DFT results

Compound & Case & Theory & Remark & Shift in electron barrier height (positive if the EWF increases) [eV] \\
\hline
La on Ti's site in a stack of monoclinic ZrO$_2$(010) between TiN(001) electrodes with 5.5 more O per nm² & at interface 1, in the electrode monolayer next to the oxide, with 5 N–defect and 1 O–defect bonds, 9.2×10¹³ cm⁻² & r²SCAN & one site in one model; only its sign was checked against measurements & 0.05 \\
Y on Hf's site in a stack of monoclinic HfO2(010) between TiN(001) electrodes & 2.8 Å from the electrode's outer plane at interface 1, at a site bonded to 7 O, 9.4×10¹³ per cm² & PBEsol & one site in one model; only its sign was checked against measurements & 0.21 \\
O on N's site in a stack of orthorhombic Hf0.5Zr0.5O2 between TiN(111) electrodes & 3.5 Å inside the electrode from interface 1, at a site bonded to 6 Ti, 6.3×10¹³ per cm² & PBEsol & one site in one model; the oxide holds a little charge at the Fermi level; only its sign was checked against measurements & 0.00 \\
interstitial O in a stack of orthorhombic Hf0.5Zr0.5O2 between W(001) electrodes with 6.0 more O per nm² & depth in electrode 3.0 Å (from interface 1), sheet density 7.5×10¹³ cm⁻² & r²SCAN & one site in one model; includes a wider rearrangement of the stack; only its sign was checked against measurements & -0.01 \\
Cl on O's site in a stack of amorphous Al2O3 between Ru(0001) electrodes & 2.0 Å from the electrode's outer plane at interface 1, at a site bonded to 2 Al + 1 Ru, 10.5×10¹³ per cm² & LAK & one site in one model; the defect moves or rebonds away from this site; only its sign was checked against measurements & -0.50 \\
carbon on oxygen's site in a stack of monoclinic HfO$_2$(001) sandwiched between TaN(001) electrodes & 2.2 Å from the outermost electrode layer at interface 1, site with 2 Hf + 1 Ta nearest neighbours, areal density 7.5×10¹³ cm⁻² & HSE06 & one site in one model; only its sign was checked against measurements & 0.37 \\
interstitial O in a stack of amorphous SiO$_2$ between Ru(0001) electrodes with 1.1 more O per nm² & depth in electrode 3.5 Å (from interface 1), sheet density 10.5×10¹³ cm⁻² & r²SCAN & one site in one model; only its sign was checked against measurements & -0.08 \\
interstitial-type O defect in an electrode/dielectric/electrode stack of Pt(111) and amorphous HfO$_2$ & depth in electrode 2.9 Å (from interface 1), sheet density 9.9×10¹³ cm⁻² & PBEsol & one site in one model; only its sign was checked against measurements & 0.00 \\
Ta on Si's site in a stack of amorphous SiO$_2$ between TaN(001) electrodes with 4.0 more O per nm² & 2.2 Å from the electrode's outermost atomic layer at interface 1, bonded to 4 O, 8.0×10¹³ cm⁻² & PBEsol & one site in one model; the defect moves or rebonds away from this site; includes another atom's leaving its site; another form of the defect shifts it differently; only its sign was checked against measurements & -0.05 \\
O interstitial in a TaN(001)/amorphous Al$_2$O$_3$/TaN(001) stack & 1.9 Å from the outermost atomic plane of the electrode at interface 1, 8.0×10¹³ cm⁻² & PBEsol & one site in one model; another form of the defect shifts it differently; only its sign was checked against measurements & 0.52 \\